Simulation summary

DFT-PBEsol predicts that the Fe3MnNi3Pt (010) surface in Imm2 (9.0 Å film) has a surface energy σ of 2.59 J/m2. DFT-PBEsol predicts that the (100) surface of YSc4AlN6 in C2/m (14.2 Å film) (remark: doubtful: the cell's symmetry or starting geometry may have kept it from a lower structure) has a surface energy σ of 2.83 J/m2. vdW-DF-cx gives the Bi3SbTe2 (010) surface in C2/c (20.9 Å film) (remark: doubtful: it includes the strain energy of another functional's geometry) a surface energy σ of 0.46 J/m2. SOGGA predicts that the CoTa (010) surface in Cmcm (8.3 Å film) (remark: doubtful: it includes the strain energy of another functional's geometry) has a surface energy σ of 3.15 J/m2. PET-OMat-S (machine-learned potential) gives the V7W6 (10-11) surface in R-3m (12.6 Å film) a surface energy σ of 2.81 J/m2. hybrid DFT (HSE06) gives the Ni3Pt4Ta2 (001) surface in C2/m (22.6 Å film) (remark: doubtful: it includes the strain energy of another functional's geometry) a surface energy σ of 2.51 J/m2. DFT (r2SCAN) gives the Pd4Pt5Rh (110) surface in P4/mmm (3.9 Å film) a surface energy σ of 2.03 J/m2. vdW-DF-cx gives the MoTa3 (100) surface in Pmma (6.9 Å film) (remark: doubtful: it includes the strain energy of another functional's geometry) a surface energy σ of 3.12 J/m2. DFT (LDA) predicts that the (001) surface of scheelite-type BaWO4 in I41/a (12.5 Å film) (remark: doubtful: it includes the strain energy of another functional's geometry) has a surface energy σ of 0.52 J/m2. PET-OMat-S (machine-learned potential) gives the BaGa3 (10-11) surface in P63/mmc (10.9 Å film) a surface energy σ of 0.49 J/m2. TM predicts that the Pd3Se (100) surface in Cmcm (7.7 Å film) (remark: doubtful: it includes the strain energy of another functional's geometry) has a surface energy σ of 1.66 J/m2. DFT (r2SCAN) gives the AlY2Zn (110) surface in P4/mmm (10.0 Å film) a surface energy σ of 1.18 J/m2. SG4 predicts that the IrPTe (001) surface in P213 (9.0 Å film) (remark: doubtful: it includes the strain energy of another functional's geometry) has a surface energy σ of 1.35 J/m2. DFT (r2SCAN) gives the CuHf4Pd (110) surface in P4/mmm (4.5 Å film) a surface energy σ of 1.96 J/m2. PET-OMat-S (machine-learned potential) predicts that the (10-10) surface of V3Cr3Ge2 in R32 (5.6 Å film) has a surface energy σ of 2.44 J/m2. r²SCAN+SOC gives the HfN4Zr3 (110) surface in P4/mmm (9.1 Å film) (remark: doubtful: it includes the strain energy of another functional's geometry) a surface energy σ of 1.62 J/m2. EAM (force field) gives the AgAl4Co2 (11-20) surface in R3m (4.2 Å film) a surface energy σ of 1.35 J/m2. DFT (r2SCAN) predicts that the elpasolite F6NaNiRb2 (110) surface (11.8 Å film) (remark: doubtful: the reference from which the result counts may be unsound) has a surface energy σ of 0.20 J/m2. SevenNet-0 (machine-learned potential) predicts that the (11-20) surface of TaMo2CN2 in P-6m2 (4.3 Å film) has a surface energy σ of 2.01 J/m2. BLYP predicts that the C4HfV3 (11-20) surface in R-3m (6.0 Å film) (remark: doubtful: it includes the strain energy of another functional's geometry) has a surface energy σ of 2.44 J/m2. WC gives the AuCu2 (110) surface in I4/mmm (8.6 Å film) (remark: doubtful: it includes the strain energy of another functional's geometry) a surface energy σ of 1.57 J/m2. DFT (r2SCAN) gives the (010) surface of Ni6GaAl5 in Cmmm (6.1 Å film) a surface energy σ of 1.75 J/m2. DFT (LDA) predicts that the Cd2ORb2Se2 (010) surface in C2/m (10.6 Å film) (remark: doubtful: it includes the strain energy of another functional's geometry) has a surface energy σ of 0.48 J/m2. DFT (r2SCAN) predicts that the AuRbSe3U (110) surface in Cmcm (7.9 Å film) (remark: doubtful: it includes the strain energy of another functional's geometry) has a surface energy σ of 0.46 J/m2.